DFT results

With LAK ΔSCF on r2SCAN geometries, we obtain for amorphous In-Ga-O with In:Ga = 2:1 (no defects, quench #2) (remark: such values missed their lab check; a learned potential made the glass) a Δ[E<sub>B</sub>(O 1s) − E<sub>B</sub>(In 3d)] (mean binding energies, relative to crystalline In<sub>2</sub>O<sub>3</sub>) of -0.01 eV and a shift of the average ΔBE (O 1s − Ga 2p) from its value in crystalline β-Ga<sub>2</sub>O<sub>3</sub> of -0.38 eV.
Calculations on the cleavage of the Si–N bond of the silicon nitride cluster model Si(NHSiH<sub>3</sub>)<sub>3</sub>-NH<sub>2</sub> by H<sub>2</sub>SO<sub>4</sub> in aqueous solution (explicit solvation by 3 extra waters, 1 molar etchant in preassociated form, associative channel) with ωB97M-V/C-PCM//B3LYP-D4 (remark: this method missed its lab check; the change with temperature is unreliable; ωB97M-V's Si-N barriers are far below those from measured etch rates) yield a log₁₀(k<sub>TST</sub>/s⁻¹) per bond (80 °C, [preassociated etchant] = 1 M) of 5.1 and a log₁₀(k<sub>TST</sub>/s⁻¹) per bond (160 °C, [preassociated etchant] = 1 M) of 6.1.
With r2SCAN ΔSCF, we obtain for interstitial hydrogen in rhombohedral LaAlO<sub>3</sub> [R-3c] (charge +1, atom: O with 1 H at 0.98 Å, 2 Al at 1.97 to 2.07 Å and 4 La at 2.56 to 3.01 Å, 1.0 Å from the defect) (remark: such values missed their lab check) an O 1s core-level binding energy shift from the defect-free crystal of 2.48 eV, an initial-state contribution to the O 1s core-level shift relative to the perfect crystal of 1.95 eV and a final-state contribution to the O 1s core-level shift relative to the perfect crystal of 0.53 eV.
Calculations on Al(CH3CH(CH2)CH3)3 adsorbed on Al-terminated γ-TiAl(110) with RPBE//rev-vdW-DF2 (remark: the same calculation in rev-vdW-DF2 missed its lab check; some starts fell apart, so it may be short-lived) yield an E<sub>ads</sub> (negative if bound) of 0.53 eV and a ΔE<sub>f</sub> (vs. Al(s), CH<sub>4</sub>(g), H<sub>2</sub>(g)) of 10.18 eV.
With scalar-relativistic r2SCAN, we obtain for a pair of neutral Fe and Os atoms in vacuum (lowest state found, impact parameter b = 0, vs. E<sub>cm</sub>) (remark: not checked against measurements) a classical turning point at 300 eV of 0.848 Å, a classical turning point at 1000 eV of 0.643 Å and a classical turning point at 3000 eV of 0.4669 Å.
Calculations on Cl<sub>2</sub> adsorbed on a freestanding MoS<sub>2</sub> monolayer with one S vacancy per 16 top-layer S sites (coverage 0.72 × 10¹⁴ cm⁻², molecular state) with r2SCAN+rVV10 (remark: at best metastable, as a reacted form is lower in r2SCAN+rVV10) yield an adsorbate net charge from Bader analysis of -0.09 e and a vacuum-level change caused by the adsorbate of 0.27 eV.
With RPBE + transition-state theory with r2SCAN vibrations, we obtain for Ni<sub>3</sub>Si [Pm-3m] (at stoichiometry) (remark: the same calculation in r2SCAN missed its lab check on diffusion in compounds; uses lower magnetic states in which it wasn't relaxed) a local Arrhenius slope at 300 °C, as an activation energy, of the net-transport (not tracer) diffusivity of Si of 3.19 eV, a log₁₀(D / cm² s⁻¹) for net Si transport at 100 °C (non-tracer) of -42.7, a log₁₀(D / cm² s⁻¹) for net Si transport at 300 °C (non-tracer) of -27.6 and a log₁₀(D / cm² s⁻¹) for net Si transport at 400 °C (non-tracer) of -23.4.
With optB88-vdW//rev-vdW-DF2, we obtain for SiF<sub>4</sub>/Mo(110) (remark: the same calculation in rev-vdW-DF2 missed its lab check on binding energies) a harmonic free energy of adsorption at 10 Pa and 200 °C of 0.77 eV, a harmonic free energy of adsorption at 10 Pa and 300 °C of 0.98 eV and a harmonic free energy of adsorption at 10 Pa and 400 °C of 1.18 eV.